Simulation summary

According to DFT-PBEsol, monoclinic Sr$_{5}$S$_{4}$Se in C2/m has a static dielectric constant of 12.
According to mBEEF, trigonal CsScCdBr$_{6}$ in P312 (remark: doubtful) has a mean electron effective mass of 1.57 electron masses.
At the DFT (LDA) level, tetragonal YHfInAl in P4mm shows a formation energy of -0.4 eV per atom.
According to rev-vdW-DF2, CsAlS2 in C2/c (+2.4% uniaxial strain along [010], other dimensions held) has an energy relative to the unstrained cell of 1.373 meV/atom and a uniaxial stress, positive in tension of 0.580 GPa.
According to DFT-PBEsol, cubic CuSn$_{2}$ in Fm$\bar{3}$m has a bulk modulus of 75 GPa.
At the DFT (LDA) level, B2 NiMn in Pm$\bar{3}$m (+4.5% uniaxial strain along [111], other dimensions held) shows a net magnetic moment of 2.2 μB per atom.
According to DFT-r2SCAN, monoclinic K$_{3}$Cu$_{2}$AgC$_{6}$ in C2/m has a mean distance from Cu to its 2 nearest neighbours of 1.832 Å and a mean distance from Ag to its 2 nearest neighbours of 2.025 Å.
At the DFT-PBEsol level, orthorhombic CaMgRh$_{2}$C$_{2}$ in Fmmm (remark: without LO-TO splitting) shows a highest zone-center phonon frequency of 878 cm⁻¹.
At the DFT-HSE06 level, WIr2Rh in Cmcm shows a density of states within about 0.4 eV of the Fermi level of 0.468 states/eV per atom, a highest zone-centre vibration of the computed cell of 236.2 cm⁻¹ and an energy of mixing from WIr3 and WRh3 in the P63/mmc structure of -3.485 meV/atom.
According to SevenNet-0 (machine-learned potential), triclinic BeCu$_{2}$SnSe$_{3}$S in P1 has a volume of 21 Å³ per atom.
At the RPA@r²SCAN level, LaAlSeS in Pm shows a formation energy of -1.6 eV per atom.
According to PET-OMAD-S+D3(BJ) (machine-learned potential), β-PtO2 in Pnnm (-1.5% uniaxial strain along [001]) has a lowest optical phonon at the zone centre (negative if imaginary) of 180.3 cm⁻¹.
According to PBEsol on HSE06 bands with spin–orbit coupling, Nowotny–Juza lithium zinc phosphide has an electron mobility at 300 K (mean over directions) of 237.9 cm²/(V s), an electron mobility at 300 K (in the strained plane, on average) of 237.9 cm²/(V s), an electron mobility at 300 K (normal to the strained plane) of 237.9 cm²/(V s), a hole mobility at 300 K (mean over directions) of 138.6 cm²/(V s), a hole mobility at 300 K (in the strained plane, on average) of 138.6 cm²/(V s) and a hole mobility at 300 K (normal to the strained plane) of 138.6 cm²/(V s). In experiments on it, the electron mobility is 5.7 cm²/(V s) and the hole mobility is 25 cm²/(V s).
At the SOGGA level, cubic Ge$_{5}$Si$_{3}$ in P$\bar{4}$3m shows a lowest optical phonon at the zone centre (negative if imaginary) of 76.65 cm⁻¹.
At the DFT-PBEsol level, Sr3Ca3SnS8 in R-3m (+1.5% uniaxial strain along [11-20]) shows a theoretical band gap of 1.1 eV.
According to DFT-PBEsol, AgSn2 in Fm-3m (+1.6% biaxial strain in the (111) plane) has a density of states within about 0.2 eV of the Fermi level of 0.492 states/eV per atom, a mean Fermi velocity of 10.13 10⁵ m/s and a mean in-plane stress, positive in tension of -0.003 GPa.